Calculated properties

Q: What does LAK ΔSCF on r2SCAN geometries give for an O atom (neighbours Ga at 1.81 Å (which has 4 O), Ga at 1.86 Å (3 O), In at 2.39 Å (4 O); 3.21 Å from the defect) at an O vacancy holding one H (charge -1; as H on metal; the missing O was bonded to 2 Ga and 1 Zn; nearest metals Ga at 2.0 Å, Ga at 2.2 Å, In at 2.6 Å, Zn at 2.6 Å and Ga at 3.3 Å) in low-density a-InGaZnO₄ (ρ = 5.24 g/cm³) (remark: not checked against measurements; a learned potential made the glass; it may ionize in a larger cell; metals trap two of the electrons, and in HSE06 such forms are almost never as stable as charge +1; without the cell's charged background, about 0.2 eV higher per unit of positive charge)?
A: The ΔEB(O 1s) with respect to the pristine-film O average is -0.78 eV.